Relaxed structures from a DFT study of one Kr atom in amorphous GeSe2

They can include metastable forms, forms that only their symmetry keeps from distorting, and reference structures, such as a clean host or a free molecule. Many lattices were held, and may come from another functional. Learned potentials proposed many of the starting structures, and made any amorphous part.

A cell of the film with one added Kr (34 Ge, 1 Kr and 68 Se atoms), relaxed in r2SCAN+rVV10:
103
Lattice="14.4029 -0.4137 -0.1666 -0.4284 14.7986 0.2895 -0.1702 0.2859 14.8278" pbc="T T T"
Ge 5.551 6.891 0.306
Se 8.942 5.444 0.524
Se 5.404 4.507 0.583
Se 9.074 12.723 0.812
Se 0.702 12.712 0.935
Se 9.66 1.922 0.996
Se 5.659 11.442 1.051
Ge 6.896 13.429 1.323
Se 12.785 5.03 1.437
Ge 3.413 8.208 1.987
Se 13.587 8.878 2.161
Se 5.68 7.777 2.534
Se 0.704 1.429 2.58
Se 1.883 6.541 2.665
Ge 5.096 4.337 2.939
Ge 12.589 6.859 2.93
Se 2.54 10.158 2.947
Se 7.418 -0.09 3.035
Se 11.627 -0.23 3.095
Ge 4.415 11.585 3.057
Se 4.552 1.998 3.179
Se 3.363 13.677 3.2
Se 10.465 7.221 3.96
Ge 2.31 2.058 4.135
Se 7.152 4.721 4.074
Ge 3.301 5.473 4.184
Ge 13.832 -0.124 4.282
Se -0.24 12.713 4.345
Se 5.923 11.035 4.795
Se 13.82 6.375 4.922
Ge 10.41 0.039 5.057
Ge 1.887 13.327 5.084
Se 11.359 3.477 5.231
Ge 6.685 13.24 5.178
Se 9.326 2.199 5.279
Se 1.828 4.043 5.315
Ge 6.312 1.728 5.386
Se 4.36 6.803 5.833
Ge 11.922 7.46 5.855
Se 12.176 9.828 5.944
Se 2.29 0.598 5.994
Se 8.866 12.849 6.013
Ge 6.046 5.109 6.165
Kr 8.54 9.306 6.259
Se 1.637 9.987 6.717
Se 5.263 14.363 6.69
Se 12.164 0.354 6.808
Se 2.839 11.987 6.842
Se 5.192 3.095 7.058
Se 7.869 5.978 7.4
Ge 11.723 4.171 7.505
Ge 13.94 10.19 7.517
Se 13.941 3.47 7.958
Se 11.399 6.499 7.953
Se 1.702 6.802 8.236
Se 5.18 8.904 8.194
Se -0.147 12.915 8.242
Ge 12.085 13.175 8.632
Se 10.502 11.471 8.651
Ge 10.799 0.982 8.774
Se 8.642 0.056 8.915
Ge 6.745 7.277 9.029
Se 10.242 3.247 9.112
Se 6.706 11.459 9.087
Ge 3.638 7.586 9.427
Se 13.296 9.136 9.541
Ge 8.676 12.596 9.761
Se 2.387 0.283 9.995
Ge 0.573 7.92 10.029
Se 12.361 -0.138 10.192
Se 2.427 4.079 10.221
Se 5.175 5.947 10.22
Se 8.595 8.23 10.184
Ge 0.085 4.406 10.398
Se 5.997 0.083 10.869
Ge 7.38 10.139 10.969
Se 2.503 8.832 11.079
Se 13.713 5.988 11.206
Ge 1.853 2.115 11.432
Se 14.034 2.323 11.867
Se 8.743 11.799 11.999
Ge 3.395 14.587 12.111
Se 9.533 0.531 12.324
Se -0.425 13.481 12.339
Se 5.671 9.427 12.445
Se 7.197 3.459 12.51
Ge 7.222 1.069 12.639
Se 3.331 12.319 12.838
Se 11.007 4.321 12.898
Se 3.125 1.479 13.334
Se 7.051 7.723 13.523
Se 11.353 8.042 13.539
Se 0.466 9.845 13.544
Ge 1.094 12.165 13.604
Ge 9.001 3.725 14.044
Ge 12.976 13.069 14.338
Se 3.346 8.223 14.458
Se 11.401 11.317 14.485
Ge 10.178 0.297 14.591
Ge 11.061 5.967 14.609
Se 12.554 0.392 14.665
Se 6.121 0.715 14.695
Ge 12.872 9.468 14.702

A cell of the film with one added Kr (34 Ge, 1 Kr and 68 Se atoms), relaxed in r2SCAN+rVV10:
103
Lattice="14.4029 -0.4137 -0.1666 -0.4284 14.7986 0.2895 -0.1702 0.2859 14.8278" pbc="T T T"
Ge 13.064 9.174 0.068
Se 11.588 11.038 0.201
Ge 5.617 6.888 0.369
Se 5.345 4.508 0.595
Se 8.943 5.48 0.724
Se 8.97 12.803 0.68
Se 0.724 12.946 0.821
Se 9.576 1.953 1.001
Se 5.563 11.5 1.006
Ge 6.806 13.497 1.27
Se 12.74 4.956 1.503
Ge 3.462 8.198 2.033
Se 13.701 8.716 2.298
Se 0.688 1.375 2.606
Se 5.724 7.756 2.603
Se 1.903 6.54 2.679
Ge 5.066 4.302 2.94
Se 7.429 -0.065 3
Ge 12.578 6.758 3.028
Se 2.571 10.136 3
Ge 4.45 11.552 3.084
Se 4.534 1.964 3.182
Se 3.399 13.647 3.226
Se 11.242 14.491 3.301
Se 7.151 4.665 4.013
Se 10.468 7.227 4.051
Ge 13.83 -0.25 4.249
Ge 2.306 2.01 4.154
Ge 3.292 5.441 4.202
Se -0.176 12.613 4.348
Se 6.056 11.006 4.741
Ge 10.482 -0.03 4.991
Se 13.775 6.172 5.007
Ge 6.738 13.236 5.133
Ge 1.935 13.279 5.103
Se 11.347 3.488 5.228
Se 9.378 2.12 5.251
Se 1.826 3.998 5.331
Ge 6.347 1.711 5.36
Se 4.357 6.766 5.843
Ge 11.959 7.404 5.931
Se 12.349 9.751 5.893
Se 8.912 12.791 5.945
Se 2.286 0.554 6.01
Ge 6.087 5.106 6.11
Se 12.259 0.366 6.69
Se 5.332 14.341 6.678
Se 1.78 9.931 6.763
Se 2.975 11.945 6.81
Se 5.298 3.095 7.075
Se 7.917 6.124 7.201
Ge 11.694 4.139 7.525
Ge -0.326 10.593 7.68
Se 13.926 3.502 8.022
Se 11.394 6.466 8.019
Se 0.044 12.907 8.225
Se 1.718 6.793 8.279
Se 5.243 8.872 8.279
Se 10.758 11.46 8.361
Ge 12.271 13.221 8.519
Ge 10.796 0.901 8.665
Ge 6.791 7.172 8.992
Se 10.177 3.153 9.061
Se 7.028 11.24 9.172
Se 8.31 14.581 9.271
Ge 3.686 7.521 9.457
Se 13.379 9.174 9.54
Ge 9.032 12.359 9.745
Se 12.447 -0.106 10.083
Se 2.047 0.415 10.097
Se 5.204 5.798 10.109
Ge 0.618 7.934 10.075
Se 8.725 7.876 10.177
Se 2.311 4.171 10.487
Ge -0.035 4.495 10.47
Se 5.565 0.823 10.807
Ge 7.741 9.867 10.992
Se 13.634 6.101 11.24
Se 2.581 8.737 11.158
Ge 1.586 2.204 11.604
Se 9.503 11.261 11.829
Se 13.754 2.44 11.914
Se 13.589 12.732 12.139
Ge 3.151 14.745 12.13
Se 9.327 0.695 12.25
Se 5.92 9.281 12.394
Ge 7.031 1.332 12.626
Se 7.099 3.71 12.618
Se 3.132 12.402 12.649
Kr 6.443 12.735 12.63
Se 10.895 4.44 12.938
Se 2.765 1.436 13.505
Se 7.196 7.616 13.639
Ge 0.953 12.194 13.556
Se 11.329 8.105 13.711
Se 0.49 9.842 13.732
Ge 8.924 3.835 14.131
Ge 12.861 13.07 14.386
Ge 10.043 0.386 14.484
Se 12.431 0.436 14.525
Se 3.457 8.286 14.5
Se 5.97 0.788 14.675
Ge 11.032 6.003 14.714

A cell of the film with one added Kr (34 Ge, 1 Kr and 68 Se atoms), relaxed in r2SCAN+rVV10:
103
Lattice="14.4688 0.1733 -0.3084 0.1747 14.6776 0.3222 -0.3135 0.3205 15.156" pbc="T T T"
Ge 10.176 3.679 0.056
Ge 1.494 3.265 0.401
Se 0.776 5.542 0.578
Se 4.15 7.577 0.55
Se 11.576 9.061 0.601
Ge 2.461 9.227 0.616
Se 6.334 12.523 0.552
Se 12.195 4.722 0.818
Ge 14.339 0.941 0.891
Ge 4.776 14.407 0.95
Ge 6.819 2.913 1.226
Se 8.198 9.96 1.542
Se 0.23 13.046 1.574
Se 10.312 13.099 1.558
Se 12.221 1.5 1.866
Se 6.083 5.104 1.921
Se 9.093 2.818 1.97
Se 5.628 1.178 2.262
Se 1.539 1.971 2.401
Ge 10.143 8.736 2.479
Se 1.396 9.521 2.715
Ge 5.625 11.992 2.733
Se 9.389 6.545 2.816
Ge 11.547 5.552 2.936
Se 3.702 13.312 2.879
Se 5.279 9.639 3.047
Ge 9.107 11.714 3.05
Se 13.292 7.132 3.201
Ge 11.589 14.227 3.221
Ge 3.222 9.649 4.206
Ge 6.149 4.632 4.254
Se 10.407 10.162 4.348
Se 7.341 12.607 4.315
Se 9.892 0.25 4.582
Se 13.142 13.044 4.561
Se 11.497 3.968 4.716
Se 7.342 2.646 4.797
Se 3.976 4.012 5.058
Se 2.622 11.58 5.448
Ge 13.287 7.585 5.545
Se 7.039 6.457 5.623
Se 3.449 7.763 5.6
Se 14.301 9.727 5.55
Ge 5.319 2.313 6.019
Se 4.742 14.756 6.223
Ge 11.681 13.852 6.282
Se 11.097 7.628 6.442
Ge 10.584 5.333 6.454
Ge 1.557 8.296 6.94
Se 8.286 5.248 7.148
Se 10.62 11.876 7.148
Se 0.351 6.271 7.294
Se 12.54 0.656 7.415
Ge 3.168 11.359 7.742
Ge 3.307 0.221 7.92
Se 2.172 2.318 7.904
Se 5.548 11.547 7.874
Ge 10.425 1.857 7.984
Se 6.017 2.809 8.221
Se 11.755 4.137 8.23
Se 1.797 13.225 8.314
Se 2.271 9.463 8.889
Se 3.778 5.852 8.988
Se 12.831 9.282 9.024
Ge 3.912 3.475 9.062
Ge 9.856 12.353 9.341
Se 8.164 14.016 9.654
Ge 6.057 12.847 9.804
Se 8.909 10.255 9.883
Se 9.82 6.963 10.222
Se 4.572 14.597 10.345
Se 10.91 1.304 10.354
Ge 11.11 5.002 10.492
Se 11.779 12.944 10.617
Ge 11.939 7.906 10.739
Ge 12.887 10.869 10.776
Se 7.747 3.615 10.892
Kr 0.487 0.622 11.027
Se 13.137 5.933 11.295
Se 3.714 3.172 11.408
Ge 3.749 5.545 11.366
Ge 9.974 3.067 11.536
Se 0.64 11.407 11.509
Se 5.8 11.652 11.839
Ge 8.008 10.874 11.996
Se 2.05 6.905 12.28
Se 11.89 9.52 12.471
Se 5.592 6.403 12.642
Ge 7.151 4.649 12.942
Se 7.992 8.908 13.319
Se 9.364 12.257 13.433
Se 10.447 2.258 13.706
Ge 0.561 11.308 13.861
Se 3.138 0.696 14.004
Se 14.136 2.426 13.99
Se 8.912 5.807 14.034
Se 6.444 2.719 14.078
Se 13.351 13.014 14.38
Se 0.171 9.034 14.546
Se 3.304 4.021 14.599
Ge 2.496 6.267 14.569
Ge 9.341 10.279 14.69
Se 2.732 11.613 14.722

A cell of the film with one added Kr (34 Ge, 1 Kr and 68 Se atoms), relaxed in r2SCAN+rVV10:
103
Lattice="14.4688 0.1733 -0.3084 0.1747 14.6776 0.3222 -0.3135 0.3205 15.156" pbc="T T T"
Ge 10.171 3.701 0.05
Ge 1.516 3.215 0.389
Se 0.785 5.486 0.603
Se 4.151 7.547 0.593
Se 11.578 9.06 0.583
Ge 2.464 9.199 0.633
Se 6.345 12.479 0.56
Se 12.187 4.751 0.804
Ge 14.376 0.892 0.875
Ge 4.801 14.373 0.953
Ge 6.841 2.882 1.22
Se 8.21 9.955 1.543
Se 0.276 13.004 1.612
Se 10.32 13.108 1.551
Se 12.243 1.48 1.798
Se 6.099 5.073 1.913
Se 9.114 2.812 1.967
Se 5.661 1.141 2.26
Se 1.56 1.932 2.394
Ge 10.162 8.742 2.475
Se 1.402 9.509 2.73
Ge 5.64 11.967 2.748
Se 9.393 6.557 2.824
Ge 11.553 5.569 2.93
Se 3.722 13.292 2.89
Ge 9.121 11.718 3.041
Se 5.296 9.617 3.081
Se 13.286 7.163 3.199
Ge 11.609 14.236 3.204
Ge 6.128 4.606 4.247
Ge 3.228 9.636 4.221
Se 10.439 10.18 4.334
Se 7.359 12.595 4.321
Se 13.174 13.073 4.549
Se 9.928 0.285 4.565
Se 11.524 3.986 4.708
Se 7.283 2.609 4.823
Se 3.928 4.023 5.007
Ge 13.276 7.606 5.546
Se 2.623 11.565 5.461
Se 7.028 6.421 5.622
Se 3.442 7.747 5.613
Se 14.306 9.741 5.565
Ge 5.234 2.323 6.016
Se 4.63 14.779 6.199
Ge 11.72 13.894 6.268
Ge 10.593 5.345 6.442
Se 11.081 7.646 6.437
Ge 1.551 8.29 6.95
Se 8.297 5.21 7.131
Se 10.657 11.93 7.149
Se 0.325 6.277 7.3
Se 12.584 0.703 7.395
Ge 3.173 11.343 7.756
Se 5.55 11.622 7.828
Ge 10.468 1.889 7.982
Se 2.037 2.236 7.979
Se 5.906 2.842 8.218
Se 11.779 4.176 8.221
Se 1.763 13.174 8.34
Ge 3.419 14.867 8.252
Se 2.299 9.438 8.901
Se 3.533 5.766 9.011
Se 12.859 9.33 9.023
Ge 3.781 3.41 9.093
Kr 6.304 8.066 9.151
Ge 9.898 12.433 9.338
Se 8.175 14.072 9.632
Ge 6.078 12.88 9.779
Se 8.984 10.327 9.87
Se 9.839 7.012 10.203
Se 4.549 14.588 10.337
Se 10.974 1.357 10.352
Ge 11.119 5.046 10.48
Se 11.816 13.009 10.624
Ge 11.958 7.949 10.73
Ge 12.905 10.921 10.777
Se 7.755 3.612 10.872
Se 13.148 5.971 11.285
Se 3.675 3.114 11.445
Ge 3.679 5.487 11.389
Ge 9.991 3.106 11.522
Se 0.645 11.486 11.543
Se 5.83 11.66 11.799
Ge 8.043 10.905 11.973
Se 2.024 6.88 12.33
Se 11.909 9.561 12.466
Se 5.55 6.353 12.626
Ge 7.133 4.621 12.928
Se 8.004 8.93 13.284
Se 9.373 12.278 13.445
Se 10.474 2.3 13.691
Ge 0.564 11.284 13.887
Se 3.167 0.658 14.006
Se 8.869 5.811 14.03
Se 6.463 2.681 14.072
Se -0.268 2.171 14.261
Se 0.183 9.002 14.548
Se 13.339 12.944 14.458
Se 3.333 4.001 14.619
Ge 2.505 6.238 14.607
Ge 9.341 10.286 14.683
Se 2.741 11.582 14.74

A cell of the film with one added Kr (34 Ge, 1 Kr and 68 Se atoms), relaxed in r2SCAN+rVV10:
103
Lattice="14.4688 0.1733 -0.3084 0.1747 14.6776 0.3222 -0.3135 0.3205 15.156" pbc="T T T"
Ge 1.43 3.336 0.15
Ge 10.182 3.666 0.075
Se 0.624 5.594 0.228
Se 4.081 7.592 0.513
Se 11.589 9.036 0.626
Ge 2.436 9.28 0.61
Se 6.342 12.52 0.552
Ge 14.361 1 0.798
Se 12.225 4.657 0.843
Ge 4.791 14.414 0.945
Ge 6.81 2.937 1.25
Se 8.195 9.921 1.546
Se 0.318 13.117 1.58
Se 10.307 13.054 1.55
Se 12.262 1.472 1.883
Se 9.087 2.832 1.992
Se 6.027 5.104 1.968
Se 1.525 2.171 2.201
Se 5.64 1.174 2.268
Ge 10.134 8.691 2.487
Se 1.377 9.562 2.717
Ge 5.626 11.992 2.727
Se 9.424 6.484 2.835
Se 3.711 13.325 2.882
Ge 11.595 5.515 2.954
Se 5.251 9.64 3.017
Ge 9.104 11.673 3.054
Se 13.345 7.09 3.201
Ge 11.601 14.182 3.203
Ge 3.21 9.674 4.205
Ge 6.136 4.624 4.298
Se 7.34 12.57 4.322
Se 10.389 10.111 4.357
Se 9.886 0.278 4.52
Se 13.018 12.898 4.596
Se 11.541 3.934 4.735
Se 7.343 2.637 4.806
Kr 0.611 0.913 5.191
Se 3.988 4.001 5.17
Ge 13.328 7.55 5.545
Se 2.633 11.594 5.476
Se 7.062 6.455 5.631
Se 3.462 7.773 5.577
Se 14.323 9.7 5.566
Ge 5.35 2.282 6.069
Ge 11.565 13.803 6.275
Se 4.744 14.735 6.275
Se 11.14 7.595 6.448
Ge 10.608 5.303 6.46
Ge 1.587 8.273 6.948
Se 10.409 11.88 7.13
Se 8.308 5.239 7.151
Se 0.396 6.24 7.294
Se 12.417 0.571 7.452
Ge 3.181 11.349 7.772
Se 5.557 11.548 7.931
Ge 10.344 1.831 8.025
Se 2.22 2.316 8.031
Se 11.744 4.083 8.24
Se 6.093 2.705 8.27
Ge 3.503 14.886 8.311
Se 1.817 13.207 8.381
Se 3.928 5.835 8.922
Se 2.301 9.433 8.9
Se 12.852 9.302 9.017
Ge 4.017 3.459 9.103
Ge 9.791 12.33 9.368
Se 8.13 13.995 9.78
Se 8.869 10.221 9.908
Ge 6.028 12.823 9.887
Se 9.842 6.952 10.215
Se 10.885 1.295 10.385
Se 4.549 14.573 10.432
Ge 11.138 4.995 10.494
Se 11.734 12.925 10.6
Ge 11.958 7.907 10.715
Ge 12.878 10.879 10.779
Se 7.767 3.662 10.917
Se 13.177 5.941 11.245
Ge 3.841 5.619 11.304
Se 3.781 3.251 11.449
Se 0.593 11.539 11.511
Ge 9.985 3.081 11.563
Se 5.772 11.587 11.897
Ge 7.989 10.836 12.027
Se 2.127 7.024 12.115
Se 11.895 9.506 12.461
Se 5.651 6.484 12.618
Ge 7.177 4.706 12.965
Se 8.014 8.87 13.349
Se 9.359 12.229 13.445
Se 10.412 2.235 13.729
Se 14.122 2.364 13.817
Ge 0.548 11.374 13.861
Se 3.177 0.712 13.989
Se 6.418 2.789 14.095
Se 8.969 5.82 14.054
Ge 2.433 6.369 14.416
Se 3.293 4.15 14.518
Se 0.165 9.094 14.514
Se 13.326 13.013 14.473
Ge 9.358 10.252 14.708
Se 2.723 11.667 14.723

A cell of the film with one added Kr (34 Ge, 1 Kr and 68 Se atoms), relaxed in r2SCAN+rVV10:
103
Lattice="14.4688 0.1733 -0.3084 0.1747 14.6776 0.3222 -0.3135 0.3205 15.156" pbc="T T T"
Ge 10.174 3.706 0.044
Ge 1.525 3.218 0.339
Se 0.763 5.483 0.506
Se 6.371 12.421 0.549
Se 4.147 7.534 0.571
Se 11.598 9.002 0.554
Ge 2.47 9.198 0.627
Se 12.186 4.755 0.801
Ge 14.404 0.901 0.873
Ge 4.822 14.32 0.911
Ge 6.85 2.838 1.169
Se 8.263 9.947 1.597
Se 0.312 13.016 1.639
Se 10.367 13.137 1.552
Se 12.285 1.498 1.822
Se 9.116 2.785 1.942
Se 6.096 5.012 1.885
Se 5.685 1.089 2.208
Se 1.596 1.96 2.359
Ge 10.233 8.739 2.489
Se 1.424 9.503 2.737
Ge 5.688 11.943 2.751
Ge 11.571 5.548 2.94
Se 9.427 6.577 2.892
Se 3.76 13.259 2.878
Ge 9.197 11.725 3.043
Se 5.318 9.602 3.114
Se 13.322 7.121 3.198
Ge 11.651 14.251 3.222
Ge 6.111 4.47 4.196
Ge 3.242 9.648 4.245
Se 10.639 10.24 4.269
Se 7.418 12.594 4.312
Se 9.955 0.3 4.57
Se 13.194 13.085 4.593
Se 11.53 3.954 4.702
Se 7.272 2.486 4.793
Se 3.914 3.91 4.971
Ge 13.297 7.573 5.543
Se 14.303 9.719 5.55
Se 2.618 11.581 5.481
Se 6.978 6.279 5.556
Se 3.467 7.776 5.659
Ge 5.231 2.237 6.005
Se 4.597 14.703 6.249
Ge 11.714 13.893 6.298
Ge 10.585 5.328 6.418
Se 11.103 7.623 6.425
Kr 7.837 9.383 6.624
Ge 1.547 8.293 6.965
Se 8.288 5.147 7.091
Se 10.587 11.945 7.153
Se 0.349 6.262 7.305
Se 12.582 0.695 7.428
Ge 3.072 11.376 7.806
Se 2.058 2.316 7.947
Ge 3.185 0.219 7.955
Ge 10.461 1.876 8.001
Se 5.444 11.577 8.005
Se 5.936 2.789 8.191
Se 11.761 4.169 8.21
Se 1.669 13.227 8.348
Se 2.205 9.458 8.932
Se 3.739 5.846 8.969
Se 12.787 9.379 9.005
Ge 3.841 3.466 9.05
Ge 9.793 12.429 9.339
Se 8.095 14.1 9.605
Se 8.858 10.341 9.944
Ge 5.992 12.936 9.875
Se 9.801 7.022 10.178
Se 10.991 1.371 10.367
Se 4.45 14.641 10.388
Ge 11.101 5.068 10.454
Se 11.705 13.014 10.635
Ge 11.916 7.974 10.705
Se 7.768 3.624 10.849
Ge 12.838 10.949 10.779
Se 13.127 6.009 11.248
Ge 3.739 5.548 11.346
Se 3.683 3.177 11.4
Ge 10.001 3.125 11.516
Se 0.572 11.538 11.551
Se 5.813 11.812 11.955
Ge 8.001 10.973 12.063
Se 2.059 6.924 12.27
Se 11.883 9.558 12.464
Se 5.594 6.392 12.608
Ge 7.152 4.636 12.905
Se 7.952 8.969 13.334
Se 9.413 12.284 13.511
Se 10.48 2.313 13.682
Ge 0.549 11.291 13.895
Se 3.19 0.613 13.966
Se 6.471 2.679 14.015
Se 8.879 5.821 14.026
Se -0.254 2.145 14.239
Ge 2.499 6.251 14.546
Se 0.188 9.002 14.542
Se 13.334 12.93 14.517
Se 3.338 4.017 14.568
Ge 9.357 10.271 14.709
Se 2.737 11.58 14.725

A cell of the film with one added Kr (34 Ge, 1 Kr and 68 Se atoms), relaxed in r2SCAN+rVV10:
103
Lattice="14.4688 0.1733 -0.3084 0.1747 14.6776 0.3222 -0.3135 0.3205 15.156" pbc="T T T"
Ge 10.221 3.666 0.064
Ge 1.539 3.244 0.403
Se 0.814 5.519 0.577
Se 4.188 7.556 0.572
Se 11.613 9.039 0.611
Ge 2.501 9.206 0.638
Se 6.373 12.49 0.565
Se 12.238 4.709 0.831
Ge 14.393 0.919 0.909
Ge 4.823 14.381 0.958
Ge 6.864 2.89 1.233
Se 8.237 9.939 1.558
Se 0.297 13.026 1.604
Se 10.355 13.079 1.574
Se 12.268 1.472 1.873
Se 6.115 5.076 1.931
Se 9.138 2.803 1.979
Se 5.688 1.143 2.268
Se 1.588 1.962 2.412
Ge 10.184 8.718 2.495
Se 1.433 9.503 2.734
Ge 5.664 11.971 2.749
Se 9.428 6.527 2.835
Ge 11.589 5.543 2.947
Se 3.746 13.296 2.892
Se 5.318 9.62 3.07
Ge 9.145 11.696 3.063
Se 13.325 7.133 3.214
Ge 11.636 14.203 3.237
Ge 3.258 9.639 4.226
Ge 6.184 4.608 4.265
Se 7.38 12.586 4.33
Se 10.446 10.147 4.362
Se 9.94 0.231 4.598
Se 13.187 13.021 4.58
Se 11.546 3.957 4.724
Se 7.371 2.617 4.809
Se 4.009 3.998 5.071
Se 2.652 11.57 5.466
Se 7.08 6.428 5.639
Ge 13.316 7.583 5.559
Se 3.482 7.755 5.622
Se 14.333 9.723 5.568
Ge 5.346 2.294 6.032
Se 4.756 14.74 6.233
Ge 11.725 13.829 6.3
Ge 10.627 5.316 6.463
Se 11.125 7.615 6.454
Ge 1.586 8.286 6.955
Se 8.331 5.212 7.156
Se 10.661 11.857 7.167
Se 0.377 6.263 7.308
Se 12.587 0.63 7.434
Ge 3.194 11.349 7.762
Se 2.201 2.305 7.919
Se 5.575 11.54 7.891
Ge 10.474 1.839 7.986
Se 6.047 2.789 8.232
Se 11.802 4.12 8.237
Se 1.824 13.212 8.343
Ge 3.51 14.886 8.262
Se 2.299 9.452 8.906
Se 3.807 5.835 8.998
Se 12.884 9.266 9.038
Ge 3.943 3.459 9.076
Ge 9.896 12.336 9.359
Se 8.205 14.001 9.672
Ge 6.094 12.839 9.819
Se 8.94 10.239 9.899
Se 9.871 6.951 10.228
Se 10.942 1.287 10.361
Se 4.608 14.588 10.361
Ge 11.154 4.987 10.496
Se 11.819 12.925 10.637
Ge 11.993 7.886 10.749
Ge 12.935 10.852 10.792
Se 7.788 3.604 10.901
Kr 0.465 0.686 11.021
Se 13.187 5.909 11.297
Se 3.748 3.159 11.421
Ge 3.785 5.532 11.375
Ge 10.017 3.057 11.542
Se 0.68 11.404 11.538
Se 5.836 11.646 11.855
Ge 8.04 10.858 12.011
Se 2.092 6.896 12.292
Se 11.938 9.497 12.483
Se 5.631 6.39 12.646
Ge 7.194 4.639 12.95
Se 8.021 8.89 13.333
Se 9.403 12.235 13.449
Se 10.493 2.247 13.711
Ge 0.602 11.288 13.889
Se 3.183 0.669 14.015
Se 14.183 2.393 14.002
Se 8.96 5.795 14.038
Se 6.487 2.707 14.082
Se 13.395 12.987 14.423
Se 3.35 4.003 14.604
Ge 2.539 6.25 14.58
Se 0.215 9.012 14.564
Ge 9.376 10.255 14.703
Se 2.776 11.59 14.747

A cell of the film with one added Kr (34 Ge, 1 Kr and 68 Se atoms), relaxed in r2SCAN+rVV10:
103
Lattice="14.4688 0.1733 -0.3084 0.1747 14.6776 0.3222 -0.3135 0.3205 15.156" pbc="T T T"
Ge 10.121 3.718 0.106
Ge 1.378 3.314 0.31
Se 0.609 5.587 0.365
Se 4.065 7.575 0.496
Se 11.546 8.902 0.584
Ge 2.401 9.241 0.573
Se 6.355 12.517 0.552
Ge 14.299 0.96 0.862
Se 12.172 4.679 0.881
Ge 4.807 14.414 0.955
Ge 6.763 3.018 1.333
Se 8.186 9.866 1.542
Se 10.306 13.032 1.556
Se 0.308 13.085 1.627
Se 12.143 1.453 1.803
Se 9.045 2.877 2.037
Se 5.964 5.157 2.095
Se 5.621 1.194 2.289
Se 1.417 2.101 2.36
Ge 10.134 8.643 2.49
Se 1.323 9.501 2.67
Ge 5.622 11.966 2.718
Se 9.364 6.468 2.893
Se 3.722 13.315 2.878
Ge 11.529 5.495 3.002
Se 5.213 9.619 2.994
Ge 9.103 11.634 3.034
Se 13.264 7.086 3.234
Ge 11.572 14.185 3.215
Ge 3.153 9.638 4.154
Se 10.437 10.108 4.322
Se 7.344 12.517 4.316
Ge 6.114 4.646 4.414
Se 13.195 13.091 4.549
Se 11.5 3.915 4.782
Se 7.316 2.638 4.864
Se 10.061 14.877 4.916
Se 3.966 4.019 5.273
Se 2.526 11.553 5.403
Se 14.264 9.692 5.544
Ge 13.255 7.549 5.572
Se 3.408 7.757 5.558
Se 7.055 6.444 5.771
Ge 5.316 2.259 6.108
Se 4.644 14.745 6.191
Ge 11.715 13.844 6.277
Ge 10.588 5.282 6.519
Se 11.074 7.582 6.488
Ge 1.526 8.261 6.923
Se 10.825 11.767 7.093
Se 8.305 5.183 7.251
Se 0.335 6.235 7.303
Se 12.516 0.64 7.463
Ge 3.074 11.317 7.697
Se 5.449 11.469 7.773
Se 2.125 2.264 8.021
Ge 10.403 1.836 8.051
Ge 3.402 14.838 8.224
Se 6.026 2.628 8.331
Se 11.766 4.095 8.288
Se 1.695 13.189 8.254
Se 3.834 5.763 8.947
Se 2.228 9.422 8.873
Se 12.868 9.315 9.04
Ge 3.929 3.388 9.124
Se 8.084 13.914 9.119
Ge 9.801 12.264 9.168
Ge 6.031 12.77 9.669
Se 8.907 10.172 9.809
Se 9.854 6.974 10.232
Se 4.505 14.447 10.299
Se 10.832 1.312 10.438
Ge 11.132 5.012 10.53
Se 11.574 12.949 10.596
Ge 11.976 7.919 10.734
Ge 12.808 10.937 10.769
Se 7.734 3.795 10.944
Ge 3.769 5.55 11.332
Se 13.173 5.946 11.291
Se 3.724 3.179 11.476
Se 0.502 11.645 11.524
Ge 9.933 3.124 11.578
Se 5.875 11.604 11.734
Ge 8.074 10.821 11.942
Se 2.045 6.928 12.172
Se 11.865 9.536 12.457
Se 5.556 6.522 12.6
Kr 7.421 14.888 12.655
Ge 7.139 4.81 13.004
Se 7.95 8.861 13.269
Se 9.446 12.132 13.448
Se 10.355 2.297 13.753
Se 14.116 2.356 13.908
Ge 0.5 11.362 13.866
Se 3.173 0.704 14.011
Se 8.927 5.904 14.116
Se 6.352 2.932 14.173
Ge 2.399 6.309 14.479
Se 0.144 9.057 14.453
Se 13.277 12.956 14.55
Se 3.227 4.08 14.61
Ge 9.325 10.153 14.688
Se 2.682 11.643 14.72
